| Crystal | Symmetry | Case | Functional | Interatomic separation r(C-Al) for the 2 Al atoms closest to C [Å] | Spring constant along the C–Al axis for each of the 2 nearest Al atoms [eV/Å²] | d(C–Al) for the 3rd–4th nearest Al atoms [Å] | C–Al stretching force constant for the 3rd to 4th nearest Al atoms [eV/Å²] |
|---|---|---|---|---|---|---|---|
| alpha-Al2O3 | R-3c | C on O's site, neutral, 2 unpaired electrons | GGA-PBEsol | 1.93 | 11.3 | 2.08 | 4.2 |